Relaxed structures from a DFT study of Ir on In's site in InAl7N8 (Cm)

They can include metastable forms and reference structures, such as a clean host or a free molecule. Learned potentials proposed many of the starting structures, and made any amorphous part.

A periodic cell (Al28In3IrN32, charge +3, net moment 1 μB), relaxed in DD-RSH-CAM:
64
Lattice="-5.0701 6.3149 5.4776 5.0701 6.3149 -5.4776 -5.1002 6.3149 -5.4806" pbc="T T T"
Al 0.008 11.059 -8.133
N -0.717 9.499 -7.467
Al -2.602 9.485 -7.323
Al -2.525 12.627 -7.3
N -0.594 12.627 -7.286
Al -2.601 15.77 -7.323
N -3.241 6.312 -5.468
Al -0.066 6.312 -5.46
N 2.113 9.447 -5.461
Al -5.058 9.532 -5.518
N -3.145 9.486 -5.463
In -0.02 9.48 -5.486
In -5.089 12.627 -5.481
N -2.98 12.628 -5.477
Al -5.058 15.722 -5.518
N -3.145 15.769 -5.463
N 1.904 6.313 -5.447
Ir 5.015 6.312 -5.445
N -5.667 7.875 -4.589
N -5.667 17.38 -4.589
N -0.716 7.774 -4.499
Al 2.45 7.879 -4.528
Al -2.573 7.952 -4.489
N -5.738 10.906 -4.476
Al -2.537 11.075 -4.515
Al -2.537 14.18 -4.515
N -5.738 14.349 -4.476
N -0.655 11.173 -4.425
N -3.184 4.71 -2.705
Al -0.031 4.772 -2.747
N 1.905 4.756 -2.735
Al -5.062 7.881 -2.656
N -3.184 7.916 -2.705
Al -0.031 7.853 -2.747
N 1.905 7.869 -2.734
Al -5.102 11.021 -2.73
N -3.174 11.046 -2.704
Al 0.037 11.001 -2.727
Al -5.102 14.233 -2.73
N -3.174 14.209 -2.704
N -0.708 6.312 -1.958
N -5.787 9.441 -1.989
Al -7.613 12.627 -1.891
Al -2.497 3.139 -1.817
N -0.574 3.168 -1.831
Al -2.585 6.313 -1.817
Al -2.497 9.486 -1.817
N -0.574 9.457 -1.831
N -5.706 12.627 -1.817
Al -2.679 12.627 -1.807
N -0.659 12.627 -1.755
N -3.132 6.312 0.03
In -5.09 9.46 -0.009
N -2.957 9.493 0.016
Al -5.08 6.313 0.067
Al -2.518 4.723 0.943
Al -2.518 7.902 0.943
Al -2.62 11.061 0.949
Al -7.643 10.988 0.989
N -5.786 11.166 0.979
N -5.725 7.767 1.053
N -3.155 4.74 2.761
Al -5.033 7.939 2.751
N -3.154 7.885 2.761

A periodic cell (Al28In3IrN32, charge +2), relaxed in DD-RSH-CAM:
64
Lattice="-5.0701 6.3149 5.4776 5.0701 6.3149 -5.4776 -5.1002 6.3149 -5.4806" pbc="T T T"
Al -0.002 11.057 -8.162
N -0.728 9.498 -7.462
Al -2.615 9.485 -7.317
Al -2.528 12.628 -7.302
N -0.598 12.627 -7.284
Al -2.615 15.77 -7.317
N -3.215 6.313 -5.457
Al -0.059 6.312 -5.45
N 1.921 6.312 -5.45
Al -5.079 9.503 -5.489
N -3.158 9.483 -5.459
In -0.027 9.477 -5.485
N 2.099 9.454 -5.461
In -5.097 12.627 -5.478
N -2.987 12.627 -5.474
Al -5.079 15.752 -5.489
N -3.158 15.771 -5.458
Al -0.024 12.628 -5.417
N -0.717 7.774 -4.492
N -5.7 7.889 -4.542
Al -2.59 7.919 -4.509
Al 2.488 7.886 -4.526
N -5.749 10.909 -4.471
Al -2.548 11.066 -4.517
Al -2.548 14.188 -4.517
N -5.749 14.345 -4.471
N -5.7 17.366 -4.542
N -0.667 11.17 -4.431
N -3.185 4.712 -2.704
Al -0.037 4.767 -2.742
N 1.895 4.755 -2.731
Al -5.072 7.883 -2.684
N -3.185 7.913 -2.704
Al -0.037 7.858 -2.742
N 1.895 7.87 -2.731
Al -5.114 11.023 -2.724
N -3.185 11.043 -2.704
Al 0.019 11.014 -2.722
Al -5.114 14.232 -2.724
N -3.185 14.212 -2.704
N -0.714 6.312 -1.955
N -5.798 9.442 -1.984
Al -7.63 12.627 -1.852
Al -2.505 3.148 -1.816
N -0.582 3.164 -1.821
Al -2.595 6.312 -1.818
Al -2.505 9.477 -1.817
N -0.582 9.461 -1.821
N -5.711 12.628 -1.809
Al -2.662 12.628 -1.817
N -0.661 12.627 -1.813
N -3.142 6.313 0.034
In -5.097 9.463 -0.007
N -2.971 9.486 0.016
Ir -0.092 12.627 -0.002
Al -2.53 4.724 0.949
Al -2.53 7.901 0.949
N -5.737 7.771 1.047
Al -7.661 11.021 0.968
Al -2.582 11.054 0.952
N -5.788 11.166 0.986
N -3.165 4.742 2.765
Al -5.051 7.926 2.756
N -3.165 7.883 2.766

A periodic cell (Al28In3IrN32, charge +1, net moment 1 μB), relaxed in DD-RSH-CAM:
64
Lattice="-5.0701 6.3149 5.4776 5.0701 6.3149 -5.4776 -5.1002 6.3149 -5.4806" pbc="T T T"
Al -0.005 11.065 -8.167
N -0.724 9.493 -7.45
Al -2.613 9.482 -7.312
Al -2.519 12.63 -7.296
N -0.595 12.63 -7.266
Al -2.613 15.778 -7.312
N -3.19 6.315 -5.478
N 1.958 6.315 -5.459
Al -5.091 9.46 -5.462
N -3.16 9.476 -5.456
In -0.009 9.461 -5.486
N 2.116 9.451 -5.46
In -5.089 12.63 -5.474
N -2.981 12.63 -5.467
Al -5.091 15.8 -5.462
N -3.16 15.784 -5.456
Al -0.039 6.315 -5.449
Al -0.024 12.63 -5.42
N -0.71 7.769 -4.484
N -5.697 7.896 -4.47
Al -2.599 7.895 -4.518
Al 2.536 7.885 -4.511
N -5.741 10.911 -4.474
Al -2.54 11.056 -4.524
N -0.659 11.153 -4.459
Al -2.54 14.203 -4.524
N -5.741 14.348 -4.474
N -5.697 17.363 -4.47
N -3.176 4.716 -2.697
Al -0.033 4.764 -2.734
N 1.896 4.758 -2.721
Al -5.075 7.88 -2.689
N -3.176 7.913 -2.697
Al -0.033 7.866 -2.734
N 1.896 7.871 -2.721
Al -5.109 11.023 -2.726
N -3.183 11.041 -2.712
Al 0.018 11.035 -2.738
Al -5.109 14.236 -2.726
N -3.183 14.219 -2.712
N -5.794 9.452 -1.973
N -0.663 12.63 -1.954
N -0.708 6.315 -1.949
Al -2.496 3.149 -1.819
N -0.575 3.156 -1.819
Al -2.591 6.315 -1.816
Al -2.496 9.481 -1.819
N -0.575 9.474 -1.818
Al -7.631 12.63 -1.84
N -5.699 12.63 -1.81
Al -2.618 12.63 -1.845
Ir -0.111 12.63 -0.07
N -3.136 6.315 0.036
In -5.079 9.484 -0.008
N -2.954 9.494 0.018
Al -2.52 4.725 0.949
Al -2.52 7.905 0.949
N -5.729 7.792 1.018
Al -7.669 11.049 0.96
Al -2.534 11.059 0.967
N -5.78 11.176 0.994
Al -5.052 7.91 2.74
N -3.156 4.742 2.756
N -3.156 7.888 2.756

A periodic cell (Al28In3IrN32, net moment 2 μB), relaxed in DD-RSH-CAM with forces of up to 0.10 eV/Å left:
64
Lattice="-5.0701 6.3149 5.4776 5.0701 6.3149 -5.4776 -5.1002 6.3149 -5.4806" pbc="T T T"
Al -0.021 11.05 -8.187
N -0.727 9.48 -7.434
Al -2.616 9.478 -7.307
Al -2.516 12.631 -7.302
N -0.596 12.631 -7.276
Al -2.615 15.782 -7.311
N 1.948 6.313 -5.453
Al -5.109 9.451 -5.452
N -3.161 9.481 -5.454
In -0.009 9.464 -5.476
N 2.106 9.461 -5.467
In -5.085 12.63 -5.485
N -2.976 12.63 -5.47
Al -5.103 15.807 -5.452
N -3.157 15.775 -5.456
Al -0.033 6.314 -5.445
Al -0.03 12.631 -5.424
N -0.705 7.77 -4.48
Al -2.598 7.891 -4.526
Al 2.565 7.893 -4.52
N -5.723 7.985 -4.467
N -5.743 10.934 -4.476
Al -2.538 11.056 -4.522
N -0.659 11.156 -4.455
Al -2.537 14.203 -4.522
N -5.743 14.327 -4.476
N -5.711 17.27 -4.451
N -3.181 4.716 -2.703
Al -0.03 4.762 -2.735
N 1.896 4.757 -2.719
Al -5.097 7.894 -2.725
N -3.184 7.914 -2.704
Al -0.031 7.871 -2.736
N 1.895 7.873 -2.722
Al -5.111 11.028 -2.728
N -3.186 11.042 -2.711
Al -0.001 11.062 -2.707
Al -5.112 14.233 -2.727
N -3.188 14.222 -2.713
N -0.714 6.317 -1.956
N -5.796 9.465 -1.962
N -0.685 12.642 -1.971
Al -2.5 3.155 -1.821
N -0.582 3.169 -1.822
Al -2.602 6.316 -1.824
Al -2.5 9.477 -1.822
N -0.582 9.466 -1.822
Al -7.627 12.628 -1.832
N -5.693 12.63 -1.811
Al -2.601 12.634 -1.835
Ir -0.028 12.598 -0.06
N -3.142 6.316 0.031
In -5.075 9.481 -0.006
N -2.959 9.486 0.013
N -8.183 12.62 0.004
Al -2.522 4.728 0.949
N -5.727 7.794 1.019
Al -2.52 7.902 0.951
Al -7.66 11.046 0.953
Al -2.507 11.052 0.963
N -5.77 11.171 0.998
N -3.161 4.745 2.755
Al -5.07 7.896 2.764
N -3.161 7.886 2.757

A periodic cell (Al28In3IrN32, charge -2, net moment 2 μB), relaxed in DD-RSH-CAM:
64
Lattice="-5.0701 6.3149 5.4776 5.0701 6.3149 -5.4776 -5.1002 6.3149 -5.4806" pbc="T T T"
Al -0.053 11.077 -8.267
N -0.732 9.491 -7.448
Al -2.621 9.479 -7.315
Al -2.521 12.63 -7.297
N -0.603 12.63 -7.265
Al -2.621 15.781 -7.315
Ir -4.633 6.315 -5.479
N 1.798 6.315 -5.452
N -3.156 9.494 -5.452
In -0.016 9.494 -5.484
N 2.086 9.459 -5.479
In -5.101 12.63 -5.479
N -2.99 12.63 -5.462
N -3.156 15.766 -5.452
Al -0.191 6.315 -5.445
Al -5.129 9.369 -5.443
Al -0.036 12.63 -5.414
Al -5.129 15.89 -5.443
Al 2.526 7.846 -4.549
N -5.814 7.942 -4.487
Al -2.57 7.9 -4.526
N -5.746 10.911 -4.498
Al -2.541 11.06 -4.508
Al -2.541 14.199 -4.508
N -5.746 14.348 -4.497
N -5.813 17.317 -4.487
N -0.671 7.833 -4.438
N -0.663 11.169 -4.432
Al -5.123 7.868 -2.79
N -3.192 4.71 -2.702
Al -0.023 4.741 -2.715
N 1.886 4.762 -2.702
N -3.192 7.92 -2.702
Al -0.023 7.889 -2.715
N 1.886 7.868 -2.702
Al -5.11 11.016 -2.747
N -3.201 11.027 -2.715
Al -5.11 14.243 -2.747
N -3.201 14.232 -2.715
Al -0.033 11.119 -2.636
N -0.723 6.315 -1.957
N -5.802 9.454 -1.97
Al -7.604 12.63 -1.873
N -5.665 12.63 -1.897
N -0.783 12.63 -1.89
Al -2.508 3.151 -1.822
N -0.59 3.155 -1.809
Al -2.616 6.315 -1.837
Al -2.508 9.479 -1.822
N -0.59 9.475 -1.809
Al -2.623 12.63 -1.78
N -3.143 6.315 0.025
In -5.086 9.451 -0.006
N -2.984 9.485 -0.002
N -7.694 12.63 -0.029
Al -2.526 4.708 0.939
Al -2.526 7.922 0.939
Al -2.544 11.098 0.928
N -5.732 7.776 1.046
Al -7.64 11.045 0.951
N -5.741 11.111 1.039
N -3.168 4.737 2.733
N -3.168 7.893 2.733
Al -5.103 7.826 2.842

A periodic cell (Al28In3IrN32, charge -3, net moment 1 μB), relaxed in DD-RSH-CAM:
64
Lattice="-5.0701 6.3149 5.4776 5.0701 6.3149 -5.4776 -5.1002 6.3149 -5.4806" pbc="T T T"
Al -0.009 11.125 -8.292
N -0.725 9.501 -7.464
Al -2.615 9.481 -7.316
Al -2.523 12.63 -7.29
Al -2.615 15.779 -7.316
N -0.611 12.63 -7.245
Al -0.296 6.315 -5.464
N 1.771 6.315 -5.464
N 2.074 9.441 -5.467
N -3.157 9.497 -5.452
In -0.033 9.469 -5.496
In -5.096 12.63 -5.468
N -2.987 12.63 -5.453
N -3.157 15.763 -5.452
Al -5.121 9.337 -5.444
Al -0.035 12.63 -5.415
Al -5.121 15.922 -5.444
Ir -4.546 6.315 -5.192
Al -2.639 7.845 -4.519
Al 2.501 7.83 -4.543
N -5.849 7.938 -4.473
N -5.745 10.896 -4.513
Al -2.532 11.053 -4.509
N -0.655 11.155 -4.454
Al -2.532 14.207 -4.509
N -5.745 14.363 -4.513
N -5.849 17.321 -4.473
N -0.706 7.832 -4.423
Al -5.079 7.819 -2.815
Al -5.098 11.003 -2.765
Al -5.098 14.256 -2.765
Al -0.039 4.738 -2.71
N 1.87 4.766 -2.694
Al -0.039 7.891 -2.71
N 1.87 7.864 -2.694
N -3.192 11.025 -2.718
Al -0.031 11.123 -2.656
N -3.192 14.234 -2.718
N -3.157 4.684 -2.636
N -3.157 7.946 -2.636
N -5.795 9.444 -1.987
N -5.645 12.63 -1.958
N -0.766 12.63 -1.962
N -0.719 6.315 -1.942
Al -7.582 12.63 -1.946
Al -2.496 3.133 -1.803
N -0.582 3.14 -1.805
Al -2.609 6.315 -1.82
Al -2.496 9.497 -1.803
N -0.582 9.49 -1.805
Al -2.594 12.63 -1.785
N -7.622 12.63 -0.158
N -3.138 6.315 0.039
In -5.103 9.475 -0.019
N -2.996 9.504 0.01
Al -2.526 4.693 0.93
Al -2.526 7.937 0.93
Al -2.569 11.114 0.934
N -5.725 7.789 1.024
Al -7.709 11.1 0.958
N -5.777 11.113 1.054
N -3.168 4.728 2.714
N -3.168 7.902 2.714
Al -5.101 7.821 2.822

A periodic cell (Al28In3IrN32, charge -4), relaxed in DD-RSH-CAM:
64
Lattice="-5.0701 6.3149 5.4776 5.0701 6.3149 -5.4776 -5.1002 6.3149 -5.4806" pbc="T T T"
Al -0.006 11.113 -8.299
N -0.695 9.493 -7.492
Al -2.575 9.505 -7.325
Al -2.503 12.65 -7.297
Al -2.591 15.771 -7.318
N -0.592 12.618 -7.243
Al -5.035 9.193 -5.464
In -0.104 9.478 -5.497
N 2 9.471 -5.497
N -3.028 9.601 -5.483
In -5.069 12.574 -5.468
N -2.96 12.661 -5.454
N -3.143 15.763 -5.449
Al -5.106 15.871 -5.445
Ir -4.675 6.715 -5.243
Al -2.706 7.848 -4.561
Al 2.367 7.853 -4.545
N -5.717 10.851 -4.518
Al -2.491 11.095 -4.504
Al -2.498 14.213 -4.498
N -5.718 14.319 -4.524
N -5.764 17.275 -4.494
N -0.717 7.81 -4.436
N -6.055 8.021 -4.399
N -0.621 11.179 -4.435
Al -5.039 7.777 -2.893
Al -5.09 10.983 -2.768
Al -5.083 14.241 -2.772
N -3.157 4.715 -2.697
Al -0.005 4.73 -2.713
N 1.911 4.784 -2.714
Al -0.071 7.883 -2.708
N 1.824 7.872 -2.669
N -3.18 11.036 -2.716
Al -0.014 11.115 -2.651
N -3.178 14.238 -2.716
N -3.107 7.958 -2.598
N -5.77 9.427 -1.974
N -5.645 12.624 -1.954
N -0.702 6.294 -1.94
Al -7.586 12.616 -1.895
N -0.769 12.603 -1.946
Al -2.5 3.157 -1.808
N -0.589 3.165 -1.815
Al -2.588 6.324 -1.825
Al -2.476 9.505 -1.796
N -0.569 9.488 -1.803
Al -2.593 12.632 -1.775
N -7.645 12.512 -0.112
N -3.11 6.309 0.039
In -5.053 9.447 -0.019
N -2.95 9.503 0.025
Al -5.386 12.603 0.011
N -3.314 12.613 0.009
Al -5.074 6.322 0.069
Al -2.504 4.671 0.928
Al -2.496 7.923 0.939
Al -7.637 11.048 0.941
Al -2.493 11.122 0.922
N -5.69 7.783 1.057
N -5.729 11.079 1.056
N -3.156 4.723 2.722
N -3.128 7.9 2.728
Al -5.062 7.818 2.916

A periodic cell (Al28In3IrN32), relaxed in DD-RSH-CAM with forces of up to 0.18 eV/Å left:
64
Lattice="-5.0701 6.3149 5.4776 5.0701 6.3149 -5.4776 -5.1002 6.3149 -5.4806" pbc="T T T"
Al -0.006 11.077 -8.172
N -0.726 9.495 -7.447
Al -2.613 9.483 -7.303
Al -2.51 12.63 -7.289
Al -2.613 15.777 -7.304
N -0.59 12.63 -7.243
N 1.924 6.315 -5.459
In 0.004 9.441 -5.489
N 2.129 9.438 -5.452
In -5.085 12.63 -5.465
N -2.975 12.63 -5.457
N -3.16 15.789 -5.45
N -3.171 6.315 -5.435
Al -0.048 6.315 -5.438
Al -5.098 9.402 -5.444
N -3.16 9.47 -5.45
Al -0.021 12.63 -5.411
Al -5.098 15.858 -5.444
N -0.715 7.768 -4.472
Al -2.615 7.876 -4.508
Al 2.586 7.862 -4.51
N -5.738 10.902 -4.48
Al -2.536 11.047 -4.523
N -0.651 11.132 -4.476
Al -2.536 14.213 -4.523
N -5.738 14.358 -4.48
N -5.665 7.857 -4.449
N -5.665 17.402 -4.45
N -3.172 4.717 -2.675
Al -0.027 4.764 -2.729
N 1.903 4.762 -2.716
Al -5.076 7.868 -2.694
N -3.172 7.912 -2.675
Al -0.027 7.865 -2.729
N 1.903 7.868 -2.716
Al -5.123 11.018 -2.73
N -3.199 11.029 -2.716
Al 0.013 11.022 -2.743
Al -5.123 14.242 -2.729
N -3.199 14.23 -2.716
N -0.749 12.63 -2.101
N -5.796 9.45 -1.969
N -0.701 6.315 -1.94
Al -2.662 12.63 -1.853
Al -2.494 3.151 -1.812
N -0.576 3.164 -1.818
Al -2.586 6.315 -1.806
Al -2.494 9.478 -1.812
N -0.576 9.466 -1.818
Al -7.658 12.63 -1.794
N -5.704 12.63 -1.81
Ir -0.131 12.63 -0.283
N -3.129 6.315 0.048
In -5.066 9.504 -0.012
N -2.941 9.506 0.026
Al -2.513 4.718 0.955
N -5.721 7.813 1.002
Al -2.513 7.912 0.955
Al -7.685 11.068 0.969
Al -2.484 11.083 0.967
N -5.785 11.177 1.006
Al -5.057 7.922 2.735
N -3.156 4.741 2.758
N -3.156 7.889 2.758

A periodic cell (Al28In3IrN32), relaxed in DD-RSH-CAM:
64
Lattice="-5.0701 6.3149 5.4776 5.0701 6.3149 -5.4776 -5.1002 6.3149 -5.4806" pbc="T T T"
Al -0.02 11.057 -8.188
N -0.724 9.483 -7.434
Al -2.613 9.481 -7.31
Al -2.516 12.63 -7.295
N -0.595 12.63 -7.265
Al -2.613 15.778 -7.31
N -3.128 6.315 -5.48
N 1.956 6.315 -5.456
N -3.16 9.476 -5.456
In -0.004 9.457 -5.478
N 2.114 9.456 -5.465
In -5.086 12.63 -5.476
N -2.977 12.629 -5.464
N -3.159 15.783 -5.456
Al -0.035 6.315 -5.444
Al -5.103 9.434 -5.447
Al -0.031 12.63 -5.419
Al -5.103 15.825 -5.446
N -0.706 7.769 -4.476
Al -2.602 7.887 -4.525
Al 2.569 7.89 -4.513
N -5.741 10.923 -4.477
Al -2.54 11.051 -4.524
N -0.659 11.147 -4.461
Al -2.54 14.208 -4.524
N -5.741 14.336 -4.477
N -5.712 7.957 -4.447
N -5.712 17.302 -4.447
N -3.181 4.719 -2.698
Al -0.032 4.761 -2.73
N 1.895 4.761 -2.72
Al -5.091 7.887 -2.71
N -3.181 7.91 -2.698
Al -0.032 7.868 -2.73
N 1.895 7.869 -2.72
Al -5.114 11.025 -2.728
N -3.189 11.036 -2.714
Al 0.007 11.047 -2.719
Al -5.114 14.235 -2.729
N -3.189 14.223 -2.714
N -5.794 9.461 -1.957
N -0.69 12.63 -2.011
N -0.711 6.315 -1.949
Al -2.497 3.156 -1.822
N -0.581 3.163 -1.819
Al -2.597 6.315 -1.816
Al -2.497 9.474 -1.822
N -0.58 9.466 -1.818
Al -7.63 12.629 -1.83
N -5.691 12.63 -1.81
Al -2.614 12.63 -1.845
Ir -0.07 12.63 -0.123
N -3.141 6.315 0.037
In -5.074 9.488 0
N -2.956 9.489 0.012
Al -2.518 4.725 0.951
N -5.729 7.797 1.016
Al -2.518 7.905 0.951
Al -7.672 11.057 0.953
Al -2.501 11.055 0.965
N -5.776 11.176 1.002
N -3.157 4.741 2.756
Al -5.063 7.897 2.758
N -3.156 7.888 2.756

A periodic cell (Al28In3IrN32, charge -1, net moment 1 μB), relaxed in DD-RSH-CAM with forces of up to 0.13 eV/Å left:
64
Lattice="-5.0701 6.3149 5.4776 5.0701 6.3149 -5.4776 -5.1002 6.3149 -5.4806" pbc="T T T"
Al -0.044 11.064 -8.236
N -0.729 9.488 -7.444
Al -2.62 9.476 -7.311
Al -2.522 12.63 -7.3
N -0.603 12.629 -7.272
Al -2.618 15.783 -7.312
N 1.858 6.315 -5.453
N -3.16 9.48 -5.452
In -0.013 9.485 -5.483
N 2.094 9.466 -5.475
In -5.099 12.629 -5.481
N -2.987 12.63 -5.466
Al -5.126 15.846 -5.45
N -3.161 15.781 -5.452
Al -0.088 6.316 -5.445
Al -5.126 9.409 -5.448
Al -0.037 12.63 -5.42
N -0.667 7.805 -4.462
Al -2.557 7.892 -4.531
Al 2.537 7.866 -4.54
N -5.787 7.968 -4.477
N -5.746 10.92 -4.485
Al -2.543 11.056 -4.514
Al -2.543 14.203 -4.513
N -5.746 14.339 -4.485
N -5.787 17.296 -4.481
N -0.663 11.163 -4.443
Al -5.114 7.882 -2.762
N -3.191 4.718 -2.715
Al -0.023 4.752 -2.724
N 1.891 4.758 -2.711
N -3.19 7.913 -2.715
Al -0.022 7.878 -2.725
N 1.891 7.872 -2.71
Al -5.108 11.022 -2.736
N -3.194 11.029 -2.713
Al -0.024 11.094 -2.67
Al -5.108 14.237 -2.736
N -3.195 14.23 -2.713
N -0.72 6.315 -1.957
N -5.799 9.458 -1.965
N -5.668 12.63 -1.852
N -0.751 12.628 -1.918
Al -2.507 3.156 -1.825
N -0.589 3.163 -1.817
Al -2.613 6.316 -1.836
Al -2.507 9.474 -1.825
N -0.588 9.467 -1.816
Al -7.596 12.629 -1.842
Al -2.612 12.63 -1.801
N -3.146 6.315 0.026
In -5.083 9.459 -0.005
N -2.975 9.48 0.004
Ir -9.936 12.622 -0.009
N -7.89 12.632 -0.01
Al -2.526 4.721 0.948
Al -2.527 7.909 0.949
Al -7.624 11.054 0.947
Al -2.539 11.08 0.937
N -5.734 7.781 1.037
N -5.737 11.14 1.016
N -3.167 4.746 2.751
Al -5.094 7.85 2.81
N -3.167 7.884 2.751

A periodic cell (Al28In3IrN32, charge -1, net moment 3 μB), relaxed in DD-RSH-CAM:
64
Lattice="-5.0701 6.3149 5.4776 5.0701 6.3149 -5.4776 -5.1002 6.3149 -5.4806" pbc="T T T"
Al -0.041 11.054 -8.225
N -0.729 9.479 -7.437
Al -2.618 9.474 -7.308
Al -2.518 12.63 -7.298
N -0.6 12.629 -7.274
Al -2.618 15.786 -7.308
N -2.865 6.315 -5.474
N 1.869 6.315 -5.453
N -3.16 9.481 -5.45
In -0.005 9.476 -5.483
N 2.102 9.467 -5.474
In -5.093 12.63 -5.484
N -2.983 12.63 -5.464
N -3.159 15.779 -5.45
Al -0.086 6.315 -5.441
Al -5.121 9.426 -5.446
Al -0.035 12.631 -5.423
Al -5.121 15.834 -5.445
N -0.671 7.802 -4.459
Al -2.561 7.886 -4.531
Al 2.546 7.872 -4.535
N -5.77 7.993 -4.465
N -5.744 10.93 -4.483
Al -2.539 11.055 -4.516
N -0.66 11.158 -4.455
Al -2.539 14.205 -4.516
N -5.745 14.329 -4.482
N -5.772 17.263 -4.462
N -3.189 4.717 -2.713
Al -0.02 4.753 -2.726
N 1.895 4.757 -2.708
Al -5.111 7.89 -2.748
N -3.189 7.913 -2.713
Al -0.02 7.878 -2.726
N 1.896 7.873 -2.708
Al -5.109 11.026 -2.734
N -3.195 11.028 -2.714
Al -0.023 11.087 -2.685
Al -5.11 14.233 -2.733
N -3.195 14.232 -2.714
N -0.718 6.315 -1.958
N -5.799 9.465 -1.961
N -0.754 12.631 -1.968
Al -2.503 3.159 -1.825
N -0.584 3.164 -1.818
Al -2.611 6.314 -1.834
Al -2.503 9.471 -1.825
N -0.584 9.467 -1.817
Al -7.606 12.63 -1.826
N -5.672 12.629 -1.845
Al -2.612 12.63 -1.81
N -3.145 6.314 0.026
In -5.076 9.469 -0.007
N -2.969 9.477 0.004
Ir -10.05 12.628 -0.041
Al -2.524 7.905 0.95
Al -7.632 11.06 0.946
Al -2.524 11.072 0.943
Al -2.523 4.724 0.95
N -5.73 7.788 1.023
N -5.742 11.143 1.019
N -3.168 4.747 2.754
Al -5.093 7.858 2.792
N -3.168 7.883 2.753
